With r2SCAN, we obtain for Hf2ZrSnSe4S4 in C2/m (remark: doubtful: it includes the strain energy of another functional's geometry) a formation energy per atom of -1.33 eV per atom.

With vdW-DF-cx, we obtain for Ce2Ru2Zn in Immm (remark: doubtful: it includes the strain energy of another functional's geometry) a formation energy per atom of -0.29 eV per atom.

Calculations on InAl2P2As in I-4m2 with PBEsol on HSE06 bands with spin–orbit coupling yield an electron mobility averaged over all directions at 300 K of 340.6 cm2/V·s, an electron mobility (⊥ c, 300 K) of 309.2 cm2/V·s, a μe along c at 300 K of 403.3 cm2/V·s, an average in-plane electron mobility at 300 K (strain plane) of 356.2 cm2/V·s, a mobility of electrons along the normal to the strained plane at T = 300 K of 309.2 cm2/V·s and a directionally averaged hole mobility at 300 K of 218.4 cm2/V·s.

With PBEsol, we obtain for GaAl3Sb3As in R3m a shear modulus (VRH average) of 31.24 GPa, a Hill Young's modulus EH of 79.12 GPa, an elastic modulus C11 of 102.8 GPa, an elastic modulus C12 of 35.65 GPa and an elastic modulus C13 of 29.98 GPa.

With PBEsol, we obtain for VMnIrNi in Pmmm (remark: doubtful) a net magnetic moment μ of 0.32 Bohr magnetons per atom.

With PBEsol, we obtain for K3YI6 in R-3 (remark: doubtful) an effective mass of electrons of 2.67 m_e.

Calculations on CsBrF2 in C2/m with PBEsol yield a theoretical band gap of 3.13 eV.

Calculations on WCo2Ni in I4/mmm with HISS yield a wavenumber of the lowest-lying optical phonon at the Brillouin zone centre (negative if imaginary) of 166.6 cm-1.

With r2SCAN, we obtain for TiNbPtAl5 in Pmm2 a near-Fermi-level density of states (DOS, window half-width ≈ 0.2 eV) of 0.458 states/eV per atom.

With PBEsol, we obtain for CuSbTe in C2/c a shear modulus (VRH average) of 20.80 GPa, a Hill Young's modulus EH of 53.54 GPa, a ν_VRH of 0.287, a longitudinal wave speed cL in a polycrystal of 3.051 km s⁻¹, a polycrystalline transverse sound velocity of 1.669 km s⁻¹ and a θD^el of 194.3 K.

Calculations on NiPd3Si8 in Pm-3m with HSE06 (remark: doubtful) yield an energy of mixing ΔE_mix (reference states: NiSi2 and PdSi2, both in space group Fm-3m) of 10.25 meV per atom.

With optPBE-vdW, we obtain for TaTiMo2 in Cmmm (in the TaWMo2 lattice) a theoretical band gap of 0.00 eV.